First-principles data

Formula, System, Theory, Remark, Result
otherwise H-covered Si(001)-2×1 with rebonded SB steps, "reaction Ge2H6(g) → Ge2H5* + H* (dissociative adsorption) at two neighbouring rebonded atoms at a step's foot (bare Si and bare Si), 4.73 nm² cell", r2SCAN+rVV10, not checked against measurements, adsorption energy of the reactant before it reacts (negative values mean binding) -0.42 eV; E(product) − E(separated reactants) -2.78 eV
α-cristobalite SiO2(101) with 4.9 F atoms per nm², "ligand transfer F* + Si(CH3)3(NMe2) → NMe2* + SiF(CH3)3, which hands NMe2 to a top Si atom (originally bonded to 3 O and 1 F), 1.63 nm² cell", ωB97M-V//r2SCAN+rVV10 with a CCSD(T) cluster correction, not checked against measurements, "ΔE_ads before reaction (negative if bound) -0.56 eV; reaction energy ΔE = E(separated products) − E(separated reactants) -0.40 eV; ΔE_rxn (separated reactants → adsorbed products, before desorption) -0.84 eV; E_des(product) 0.44 eV"